crystal & space group & theory & remark & result \\
\hline
AuPt$_3$B & R$\bar{3}$m, no. 166 & r2SCAN & - & reflectance (450 nm) 46 %; reflectance (550 nm) 54 %; reflectance (633 nm) 60 %; reflectance (650 nm) 62 % \\
La2Al3Sn & Pmm2 & r2SCAN & - & wavelength (dip in reflectance) 540 nm; reflectance (dip in reflectance) 45 % \\
Ni$_3$La$_4$Sb$_8$ & P$\bar{4}$m2, no. 115 & r2SCAN+rVV10 & - & nearest neighbours (Ni–Sb) 2.49 Å; nearest neighbours (Sb–Sb) 3.11 Å; nearest neighbours (La–Ni) 3.21 Å \\
Li3Tm3ZrS8 & R-3m & r2SCAN & - & mean electron effective mass 0.71 electron masses \\
Cu$_2$Sr$_3$Ge$_4$ & C2/m, no. 12 & r2SCAN & metallic, and in good metals electrons carry most of the heat & bulk over shear modulus 1.48; longitudinal sound speed 4.56 km/s; transverse sound speed 2.72 km/s; mean sound speed 3.01 km/s; Debye temperature 312 K; minimum lattice thermal conductivity 0.67 W/(m K) \\
Pd6In2B & P4/mmm & r2SCAN & - & reflectance (450 nm) 52 %; reflectance (550 nm) 59 %; reflectance (633 nm) 65 %; reflectance (650 nm) 65 % \\
Ga$_3$Zr$_2$ & Fdd2, no. 43 & r2SCAN & - & electrons per atom (filled shells, Zr 4d) 3.1; band centre from the Fermi level (filled shells, Zr 4d) -1.71 eV; electrons per atom (filled shells, Ga 4s) 1.0; band centre from the Fermi level (filled shells, Ga 4s) -6.65 eV; electrons per atom (filled shells, Ga 4p) 2.2; band centre from the Fermi level (filled shells, Ga 4p) -3.12 eV \\
Zn$_3$NbHf$_4$ & P4/mmm, no. 123 & r2SCAN & - & electrons per atom (filled shells, Hf 5d) 3.4; band centre from the Fermi level (filled shells, Hf 5d) -1.74 eV; electrons per atom (filled shells, Nb 4d) 4.4; band centre from the Fermi level (filled shells, Nb 4d) -1.44 eV; electrons per atom (filled shells, Zn 3d) 9.9; band centre from the Fermi level (filled shells, Zn 3d) -7.27 eV \\
Nb4Ga2N & Pbam & r2SCAN & - & mean interband ε2 from 800 to 2500 nm 32 \\
CaFeVP$_4$O$_{14}$ & P1, no. 1 & r2SCAN+U & - & volume 13 Å³ per atom \\
RhTbSb & Pnma, no. 62 & r2SCAN & - & mean Bader charge (Tb) 1.59 e; mean Bader charge (Rh) -1.10 e; mean Bader charge (Sb) -0.48 e \\
Sr2ICl3 & Amm2 & r2SCAN+rVV10 & - & mean Bader charge (Sr) 1.62 e; mean Bader charge (I) -0.76 e; mean Bader charge (Cl) -0.83 e \\